Simulation summary

## ordered In$_{0.5}$Ga$_{0.5}$AlO$_{3}$ (space group Cm, #8)
GLLB-SC results
electron effective mass: 0.36 m0

## GaAlNAs (space group Pmm2, #25), [100] axis strained uniaxially by -0.75%
LDA results
DOS within ~0.2 eV of E$_{F}$: 0.168 states/eV per atom
⟨v$_{F}$⟩: 4.888 10⁵ m/s
strain-induced change in total energy: 0.375 meV/atom
tension-positive uniaxial stress: -0.995 GPa